adsorbed HBr on clean TiC(100), molecularly adsorbed at 0.82 per nm²
functional: r2SCAN+rVV10
remark: at best metastable, as a reacted form is lower in r2SCAN+rVV10
shortest Br-Ti bond length between adsorbate and surface: 3.01 Å
largest Br-H bond length change upon adsorption: 0.006 Å